First-principles data

r2SCAN+rVV10 predicts that Y7HgS5 in Cmcm has a formation energy of -1.91 eV/atom. r2SCAN+rVV10 predicts that Ce5Zr3O16 in #21 has a formation energy of -3.74 eV/atom. r²SCAN gives Tm2Ni2In in Cmmm a formation energy of -0.58 eV/atom. HSE06 gives ordered Sr0.5Ca0.5Ga2O4 in #14 a formation energy of -2.32 eV/atom. HSE06 predicts that FeSb2O6 in #136 has a formation energy of -1.49 eV/atom. r²SCAN gives Ca4Ir3O10 in P21/c a formation energy of -1.94 eV/atom. r2SCAN+U gives YMnW2O8 in #3 a formation energy of -2.61 eV/atom. r2SCAN+rVV10 gives sylvanite AgAuTe4 a formation energy of -0.08 eV/atom. r²SCAN predicts that Zr15WSi16 in Cm has a formation energy of -0.90 eV/atom. r²SCAN predicts that double perovskite Ca2ScNbO6 has a formation energy of -3.42 eV/atom. r²SCAN predicts that Ag16Cd8IrSi7O32 in P1 has a formation energy of -1.33 eV/atom. r2SCAN+U+rVV10 predicts that In2MoO6 in #136 has a formation energy of -1.87 eV/atom. HSE06 predicts that CaAg2SiSe4 in #23 has a formation energy of -0.80 eV/atom. r²SCAN gives LaRhAs in I41md a formation energy of -1.28 eV/atom. r²SCAN predicts that Pu4Ru7Ge6 in Im-3m has a formation energy of -0.58 eV/atom. r²SCAN gives Zr15WO32 in #121 a formation energy of -3.59 eV/atom.